| Formula | Case | Method | Remark | Result |
|---|---|---|---|---|
| amorphous Si2N2O with 1.7 NH2, 3.4 OH and 3.4 NH per nm² | reaction O-H* + Hf(MeCp)2Me(OMe) → O-Hf(MeCp)2(OMe)* + CH4 (Hf(MeCp)2Me(OMe) = methoxo(methyl)bis(methylcyclopentadienyl)hafnium), 1.18 nm² cell | r2SCAN+rVV10 | one patch of a glass that a learned potential made; the slab has a lower form | QTAIM charge of the reacting H atom at the transition state 0.55 e; QTAIM charge of the reacting Hf atom at the transition state 2.33 e; QTAIM charge of the reacting C atom at the transition state -0.48 e |
| OH-terminated amorphous Al2O3 (7.2 OH nm⁻²) | H2 adsorbed on a full inhibitor layer of 2,2,6,6-tetramethyl-3,5-heptanedione (enol) (bound by Hthd + OH* → C11H19O2* + H2O; 1.8 per nm²), lateral cell area 1.11 nm², under 10 Pa of gas | transition-state theory on ωB97M-V//r2SCAN+rVV10 | r2SCAN+rVV10 missed its lab check on layers' densities and losses; one patch of a glass that a learned potential made; the slab has a lower form | common logarithm of the fraction of sites occupied by the intact molecule at equilibrium at 250 °C, disregarding reactions -7.7 |